{"formula": "hexagonal Co6YCeB4", "sg": "P6/mmm", "case": "biaxial ε_∥ = +3%, (0001) plane", "xc": "r²SCAN", "theoretical band gap [eV]": 0.00}
{"formula": "InS", "case": "sheet", "xc": "GGA-PBE", "lowest optical phonon at the zone centre (negative if imaginary) [cm⁻¹]": 41.64}
{"formula": "orthorhombic SnMgSb2", "sg": "Ima2", "xc": "GGA-PBEsol", "volume [Å³/atom]": 26.8}
{"formula": "LiHF2", "sg": "R-3m", "xc": "SevenNet-0 (machine-learned potential)", "volume [Å³/atom]": 8.9}
{"formula": "hexagonal ZrHfN2", "sg": "P-6m2", "xc": "optB86b-vdW", "lowest optical phonon at the zone centre (negative if imaginary) [cm⁻¹]": 155.3}
{"formula": "rhombohedral Ga2Sc2YN5", "sg": "R-3m", "case": "lattice fixed to that of YSc2In2N5", "xc": "LDA", "theoretical smallest direct gap [eV]": 1.559}
{"formula": "rhombohedral Al2LuBO6", "sg": "R32", "xc": "GGA-PBEsol", "density [g/cm³]": 5.966, "mean distance to the nearest neighbour [Å]": 1.687, "lattice constant a [Å]": 4.885, "lattice constant c [Å]": 13.56, "mean distance from the Lu site to its 3 nearest neighbours [Å]": 2.016}
{"formula": "rhombohedral Ge3Si3N8", "sg": "R3", "xc": "GGA-PBEsol", "mean electron effective mass [m_e]": 0.34}